| Compound | Space group | Case | Functional | Result |
|---|---|---|---|---|
| C2HCl5 | Pnma, orthorhombic | uniaxially strained by +1.6% along [001] | rVV10 | volume 21 Å³ per atom |
| Cl2 H1 Y1 | P63/mmc, hexagonal | uniaxially strained by +1% along [1-100] | rVV10 | volume 20 Å³ per atom |
| UPtPb | P-62m | - | optB86b-vdW | net magnetic moment 0.9 μB per atom |
| Mg2 Nb2 O7 | C2/m, monoclinic | - | TPSS | onset of strong absorption (10 per μm) 4.080 eV; reflectance at 589 nm 12.83 %; refractive index at 589 nm 2.116; extinction coefficient at 589 nm 0.000; refractive index at 193 nm 2.348; extinction coefficient at 193 nm 0.666 |